Calculated properties

With HISS, we obtain for Au_Ru in L12 NbRu₃ (space group No. 221) (1 in 24) a density of states N(E) averaged over approximately E_F ± 0.4 eV of 0.739 states/eV per atom.